First-principles data

compound & space group & method & result \\
\hline
Ba$_{3}$BeON$_{2}$ & P4/mmm & r2SCAN & mean Bader charge (Ba) 1.41 e; mean Bader charge (Be) 1.60 e; mean Bader charge (O) -1.47 e; mean Bader charge (N) -2.19 e \\
Ti3Cu4Al2 & P-3m1 & r2SCAN & mean Bader charge (Ti) 1.11 e; mean Bader charge (Cu) -1.24 e; mean Bader charge (Al) 0.82 e \\
RhIrCuGe & F$\bar{4}$3m & r2SCAN & mean Bader charge (Rh) -0.29 e; mean Bader charge (Ir) -0.67 e; mean Bader charge (Cu) 0.32 e; mean Bader charge (Ge) 0.64 e \\
YbNi$_{2}$Zn$_{3}$ & P6/mmm & r2SCAN & mean Bader charge (Yb) 1.41 e; mean Bader charge (Ni) -0.52 e; mean Bader charge (Zn) -0.12 e \\
Np(HF$_{2}$)F$_{4}$ & C2/m & r2SCAN+rVV10 & mean Bader charge (Np) 3.04 e; mean Bader charge (H) 0.76 e; mean Bader charge (F) -0.63 e \\
ScRuPtAl & F$\bar{4}$3m & r2SCAN & mean Bader charge (Sc) 1.59 e; mean Bader charge (Ru) -1.29 e; mean Bader charge (Pt) -2.15 e; mean Bader charge (Al) 1.86 e \\
Sc4Au5Al & P4/mmm & r2SCAN & mean Bader charge (Sc) 1.66 e; mean Bader charge (Au) -1.61 e; mean Bader charge (Al) 1.44 e \\
Rb$_{3}$La$_{2}$AcTe$_{6}$ & C2/m & r2SCAN+rVV10 & mean Bader charge (Rb) 0.78 e; mean Bader charge (La) 1.77 e; mean Bader charge (Ac) 1.92 e; mean Bader charge (Te) -1.30 e \\
Mg$_{2}$Ni$_{3}$Rh & R$\bar{3}$m & r2SCAN & mean Bader charge (Mg) 1.61 e; mean Bader charge (Ni) -0.60 e; mean Bader charge (Rh) -1.43 e \\
ordered La$_{3}$In$_{0.75}$Al$_{0.25}$ & P4/mmm & r2SCAN & mean Bader charge (La) 0.57 e; mean Bader charge (In) -1.72 e; mean Bader charge (Al) -1.63 e \\
Sr$_{3}$Cu$_{2}$Sc$_{2}$O$_{5}$S$_{2}$ & I4/mmm & r2SCAN & mean Bader charge (Sr) 1.57 e; mean Bader charge (Cu) 0.42 e; mean Bader charge (Sc) 2.03 e; mean Bader charge (O) -1.44 e; mean Bader charge (S) -1.19 e \\
ZnNi2O4 & P1 & r2SCAN+U & mean Bader charge (Zn) 1.36 e; mean Bader charge (Ni) 1.45 e; mean Bader charge (O) -1.07 e \\
Cr$_{2}$Pt$_{8}$P & P4/mmm & r2SCAN & mean Bader charge (Cr) 1.20 e; mean Bader charge (Pt) -0.34 e; mean Bader charge (P) 0.34 e \\
HfTi$_{12}$Sn$_{3}$ & Pmmm & r2SCAN & mean Bader charge (Hf) -0.74 e; mean Bader charge (Ti) 0.51 e; mean Bader charge (Sn) -1.80 e \\
Zr$_{10}$GeSb$_{6}$ & P$\bar{3}$1m & r2SCAN & mean Bader charge (Zr) 1.14 e; mean Bader charge (Ge) -1.62 e; mean Bader charge (Sb) -1.63 e \\
Ca$_{3}$Ag$_{2}$Al$_{7}$ & R$\bar{3}$m & r2SCAN & mean Bader charge (Ca) 1.31 e; mean Bader charge (Ag) -1.42 e; mean Bader charge (Al) -0.16 e \\
Ni$_{8}$Ir & I4/mmm & r2SCAN & mean Bader charge (Ni) 0.06 e; mean Bader charge (Ir) -0.52 e \\
Ni2Zn3Sn2 & P63/mmc & r2SCAN & mean Bader charge (Ni) -0.52 e; mean Bader charge (Zn) 0.15 e; mean Bader charge (Sn) 0.29 e \\
TiMnAl$_{2}$ & Cmcm & r2SCAN & mean Bader charge (Ti) 1.22 e; mean Bader charge (Mn) -1.93 e; mean Bader charge (Al) 0.36 e \\
KLiCdO$_{2}$ & C2/m & r2SCAN & mean Bader charge (K) 0.81 e; mean Bader charge (Li) 0.88 e; mean Bader charge (Cd) 1.05 e; mean Bader charge (O) -1.37 e \\
ZrIrIn$_{2}$ & Cmcm & r2SCAN & mean Bader charge (Zr) 1.55 e; mean Bader charge (Ir) -1.71 e; mean Bader charge (In) 0.08 e \\
Ca3AgO4 & Cmmm & r2SCAN & mean Bader charge (Ag) 0.81 e; mean Bader charge (Ca) 1.54 e; mean Bader charge (O) -1.35 e \\
Zr$_{4}$FePt & P4/mcc & r2SCAN & mean Bader charge (Zr) 0.90 e; mean Bader charge (Fe) -1.69 e; mean Bader charge (Pt) -1.90 e \\
Sc$_{3}$FeAl$_{3}$Sn$_{2}$ & P$\bar{6}$2m & r2SCAN & mean Bader charge (Sc) 1.48 e; mean Bader charge (Fe) -2.84 e; mean Bader charge (Al) 0.88 e; mean Bader charge (Sn) -2.12 e \\
Sr$_{2}$Ir$_{4}$GaSi$_{3}$ & P$\bar{4}$m2 & r2SCAN & mean Bader charge (Sr) 1.39 e; mean Bader charge (Ir) -1.50 e; mean Bader charge (Ga) 0.58 e; mean Bader charge (Si) 0.88 e \\
Hf2Pd2Zn3 & C2/m & r2SCAN & mean Bader charge (Hf) 1.62 e; mean Bader charge (Pd) -1.37 e; mean Bader charge (Zn) -0.16 e \\
Fr$_{3}$ZnF$_{6}$ & Fm$\bar{3}$m & r2SCAN & mean Bader charge (Fr) 0.95 e; mean Bader charge (Zn) 1.68 e; mean Bader charge (F) -0.76 e \\
MgNb$_{4}$Ru$_{5}$ & P4/mmm & r2SCAN & mean Bader charge (Mg) 1.57 e; mean Bader charge (Nb) 1.19 e; mean Bader charge (Ru) -1.27 e \\
ordered Ta$_{0.5}$Nb$_{0.5}$Se$_{2}$ & C2/m & r2SCAN+rVV10 & mean Bader charge (Ta) 1.72 e; mean Bader charge (Nb) 1.58 e; mean Bader charge (Se) -0.83 e \\
Zr$_{4}$Bi$_{2}$AsP & P$\bar{3}$m1 & r2SCAN & mean Bader charge (Zr) 1.53 e; mean Bader charge (Bi) -1.19 e; mean Bader charge (As) -1.81 e; mean Bader charge (P) -1.95 e \\
Cs$_{7}$Cd$_{3}$Br$_{13}$ & I4/mcm & r2SCAN+rVV10 & mean Bader charge (Cs) 0.85 e; mean Bader charge (Cd) 1.02 e; mean Bader charge (Br) -0.69 e \\
ScRh$_{2}$Sn & I4/mmm & r2SCAN & mean Bader charge (Sc) 1.58 e; mean Bader charge (Rh) -0.98 e; mean Bader charge (Sn) 0.37 e \\